Simulation summary

When TaAu5 in #65 is calculated with r2SCAN, the ΘD (elastic) is 166.1 K.
When Al6N4PAs in #156 is calculated with r2SCAN, the ΘD (elastic) is 633.6 K.
When Tl2TeCl4I2 in #87 is calculated with r2SCAN, the ΘD (elastic) is 115.8 K.
We ran PBEsol on Pt10InPb in #47 and found that its ΘD (elastic) is 216.3 K.
We ran r2SCAN on FeIn4 in #229 (remark: doubtful) and found that its ΘD (elastic) is 270.0 K.
When Zr2Ti2Zn in Cmmm (on the lattice of Zr2Ti2Ag) is calculated with PBEsol, the ΘD (elastic) is 296.3 K.
When InGa2AlSb4 in I-4 is calculated with PBEsol, the ΘD (elastic) is 242.8 K.
When ordered Sr0.8Ca0.2S in #139 is calculated with r2SCAN, the ΘD (elastic) is 358.9 K.
We ran PBEsol on TiRhCoPb in #216 (remark: not the ground state) and found that its ΘD (elastic) is 189.1 K.
We ran HSE06 on InGaAl5Sb7 in #160 and found that its ΘD (elastic) is 277.9 K.
We ran HSE06 on YS2 in #12 and found that its ΘD (elastic) is 349.4 K.
When SrAuBi in #187 is calculated with r2SCAN, the ΘD (elastic) is 158.5 K.
We ran PBEsol on ordered Sn0.125Ge0.75Si0.125 in #38 and found that its ΘD (elastic) is 330.9 K.
When ScIrCoSn in F-43m is calculated with r2SCAN, the ΘD (elastic) is 347.3 K.
We ran PBEsol on ordered Mg0.25Cd0.75S0.5Se0.5 in #160 and found that its ΘD (elastic) is 211.6 K.
We ran PBEsol on BaAuF5 in #2 and found that its ΘD (elastic) is 156.2 K.